Computed values

Calculations on an inhibitor layer of FC6H4NH2 (bound by FC6H4NH2 + OH* → C6H5NF* + H2O) on non-crystalline Al2O3 with 7.2 surface OH groups per square nanometer (1.11 nm² cell, 0.9 molecules per nm²) with r2SCAN+rVV10 (remark: one patch of a glass that a learned potential made; the slab has a lower form) yield a mean length of the N-Al bonds to the surface of 1.83 Å, a mean Bader charge of a molecule's largest adsorbed fragment of -0.84 e and a change in the cell's dipole moment from the uninhibited surface (positive if its positive end points outward) of -0.08 e Å.